Calculated properties

Mn diffusion along the Cu Σ5(001) twist GB (fcc) | RPBE (remark: the same calculation in r2SCAN missed its lab check; may depend on the cell's width) | migration energy of the Mn–vacancy pair on Cu sites along [1̄30] 0.35 eV | Mn interstitial/interstitialcy migration energy, [310] direction 0.56 eV | Mn interstitial/interstitialcy migration energy, [1̄30] direction 0.56 eV